Simulation summary

Q: What does DFT (r2SCAN) give for an O atom (bonded to 1 In, 2 Ga and 2 Zn; 3.04 Å from the defect) at interstitial H (charge -1; as H on metal; nearest metals Zn at 1.7 Å, Ga at 1.9 Å, In at 3.0 Å, In at 3.3 Å and Zn at 3.4 Å) in amorphous InGaZnO4 (remark: not checked against measurements; a learned potential made the glass; usually not the lowest form at this charge; without the cell's charged background, about 0.2 eV higher per unit of positive charge; with the core hole its sign may differ)?
A: The initial-state O 1s binding-energy shift (relative to its element's mean in the defect-free film) is -0.25 eV and the initial-state O 1s binding-energy shift (relative to the same atom without the defect) is -0.15 eV.

Task: estimate the DFT (r2SCAN) result for an O atom (bonded to 2 In and 1 Ga; 2.62 Å from the defect) at an O vacancy holding two H (charge +2; as one H on metal and a hydroxyl; the missing O was bonded to 3 In; nearest metals In at 2.1 Å, In at 2.5 Å, Zn at 2.8 Å, In at 2.9 Å and Zn at 3.4 Å) in amorphous In-Ga-Zn oxide (In:Ga:Zn = 4:2:3) (remark: not checked against measurements; a learned potential made the glass; without the cell's charged background, about 0.2 eV higher per unit of positive charge; with the core hole its sign may differ).
Answer: initial-state O 1s binding-energy shift (relative to its element's mean in the defect-free film) -0.48 eV and initial-state O 1s binding-energy shift (relative to the same atom without the defect) 0.01 eV

Task: estimate the DFT (r2SCAN) result for an O atom (bonded to 3 In; 3.87 Å from the defect) at interstitial H (charge -1; as H on metal; nearest metals Ga at 1.6 Å, Zn at 2.4 Å, In at 2.7 Å, In at 3.3 Å and In at 3.3 Å) in amorphous multicomponent oxide with In, Ga and Zn cations in a mole ratio of 2:1:1 (remark: not checked against measurements; a learned potential made the glass; usually not the lowest form at this charge; without the cell's charged background, about 0.2 eV higher per unit of positive charge; with the core hole its sign may differ).
Answer: initial-state O 1s binding-energy shift (relative to its element's mean in the defect-free film) -0.47 eV and initial-state O 1s binding-energy shift (relative to the same atom without the defect) -0.03 eV

Task: estimate the DFT (r2SCAN) result for an O atom (neighbours Ga at 1.79 Å (which has 4 O), Zn at 1.92 Å (4 O), In at 2.13 Å (5 O); 2.84 Å from the defect) at an O vacancy holding one H (charge +1; as H on metal; the missing O was bonded to 2 In and 1 Ga; nearest metals In at 2.0 Å, In at 2.1 Å, Ga at 3.0 Å, In at 3.3 Å and Zn at 3.3 Å) in amorphous In-Ga-Zn oxide (In:Ga:Zn = 1:2:1) (remark: not checked against measurements; a learned potential made the glass; without the cell's charged background, about 0.2 eV higher per unit of positive charge; with the core hole its sign may differ).
Answer: initial-state O 1s binding-energy shift (relative to its element's mean in the defect-free film) 0.25 eV and initial-state O 1s binding-energy shift (relative to the same atom without the defect) 0.76 eV

Task: estimate the DFT (r2SCAN) result for an O atom (bonded to 4 In; 3.31 Å from the defect) at an O vacancy (charge 0; the missing O was bonded to 3 In and 1 Zn; nearest metals Zn at 1.5 Å, In at 2.0 Å, In at 2.4 Å, In at 2.7 Å and In at 3.4 Å) in amorphous multicomponent oxide with In, Ga and Zn cations in a mole ratio of 3:1:2 (remark: not checked against measurements; a learned potential made the glass; includes a lasting rearrangement of the glass; with the core hole its sign may differ).
Answer: initial-state O 1s binding-energy shift (relative to its element's mean in the defect-free film) 0.13 eV and initial-state O 1s binding-energy shift (relative to the same atom without the defect) -0.24 eV

Q: What does DFT (r2SCAN) give for an O atom (bonded to 2 In and 2 Zn; 2.74 Å from the defect) at an O vacancy (charge +2; the missing O was bonded to 2 Ga and 1 Zn; nearest metals Ga at 1.7 Å, Zn at 1.9 Å, Ga at 1.9 Å, Zn at 3.3 Å and In at 3.3 Å) in amorphous multicomponent oxide with In, Ga and Zn cations in a mole ratio of 1:1:2 (remark: not checked against measurements; a learned potential made the glass; the structure isn't a minimum in HSE06; includes a lasting rearrangement of the glass; without the cell's charged background, about 0.2 eV higher per unit of positive charge; with the core hole its sign may differ)?
A: The initial-state O 1s binding-energy shift (relative to its element's mean in the defect-free film) is 0.16 eV and the initial-state O 1s binding-energy shift (relative to the same atom without the defect) is 0.34 eV.